Simulation summary

| Formula | Symmetry | System | Method | Remark | Result |
|---|---|---|---|---|---|
| La2YLuO6 | R3 | neutral Lu interstitial, 30-atom cell | HSE06 | doubtful: the cell, or its vacuum, may be too small for this result | theoretical largest gap near EF 3.240 eV |
| Mg2HfTi3O10 (magnesium hafnium titanium oxide) | Cm | neutral vacancy on the titanium sublattice (V_Ti) (site 3 of 3), 48-atom cell, from the pure elements | MACE-MPA-0 (machine-learned potential) | - | ΔEf 11.9 eV |
| HfTiSe2Te2 | P3m1 | bismuth atom occupying a tellurium lattice site (Bi_Te) (site 2 of 4), 1 in 12 | r2SCAN+D3(BJ) | - | lattice parameter a 3.746 Å; unit cell dimension c 25.85 Å; mean dopant–neighbour distance over the 3 closest atoms 2.940 Å; lattice volume change on a per-atom basis -0.060 % |
| Al5GaS6 (aluminum gallium sulfide) | Cm | - | PET-OMAD-S+D3(BJ) (machine-learned potential) | - | bulk modulus B 33 GPa |
| Mo6CuPt | Pm-3 | - | AM05 | - | GH 113.2 GPa; VRH Young's modulus 299.2 GPa; enthalpy of mixing ΔH_mix from the Pm-3n end members Mo3Pt and Mo3Cu -8.862 meV atom⁻¹; polycrystalline Poisson's ratio ν (Hill average) 0.322; longitudinal sound velocity vl (polycrystalline) 6.067 km/s; vt (polycrystal) 3.112 km/s |
| YRhGe (yttrium rhodium germanide) | Pnma | (110) surface plane, 3.6 Å film | PBEsol | - | surface energy γ 1.7 J/m2 |
| GeI2 | R-3m | sheet, 3 layers | HSE06 | - | electron affinity χ 3.5 eV |
| NaMg7C12 | C2/m | close pair | optB86b-vdW | doubtful: it includes the strain energy of another functional's geometry | pair interaction energy (negative = attractive) -0.012 eV |